Simulation summary

Formula	Theory	Remark	Result
Ti₂N(101) with a Mo(110) overlayer	r²SCAN+rVV10	-	work of interfacial separation per unit area 3.77 J m-2; effective work of adhesion min(W_sep, 2γ_metal) 3.77 J m-2; angle of contact 83.3 deg; equilibrium interfacial distance d0 1.95 Å
ZrN(100) on GaF₃(112̄0)	r²SCAN+rVV10	this method failed a lab check: work of separation	interface separation energy 1.85 J m-2
hexagonal BN(0001) on ZrCl₂(0001), lattice match 2	r²SCAN+rVV10	-	interface separation energy 0.311 J m-2; minimum interfacial distance 3.30 Å; interface dipole barrier -0.0555 eV
Fm-3m LiF(100) on P4/nmm LaCuOSe(100), fit 2	r²SCAN+rVV10	-	interface separation energy 0.480 J m-2; minimum interfacial distance 2.24 Å; interface dipole barrier -0.216 eV
Zr₃Te(110) on Rb₂Se(110)	r²SCAN+rVV10	this method failed a lab check: work of separation	interface separation energy 1.07 J m-2
SnS₂(0001) on InSe(0001) [P6̄m2], lattice match 2	r²SCAN+rVV10	-	interface separation energy 0.215 J m-2; minimum interfacial distance 3.48 Å; interface dipole barrier -0.0178 eV
ZnO(101̄0) on AlGaN₂(110) [wurtzite (10-10)], lattice match 2	r²SCAN+rVV10	-	interface separation energy 3.87 J m-2; minimum interfacial distance 1.82 Å; interface dipole barrier -0.0773 eV
MoSi₂(001) on monoclinic HfO₂(101̄)	r²SCAN+rVV10	this method failed a lab check: work of separation	interface separation energy 1.52 J m-2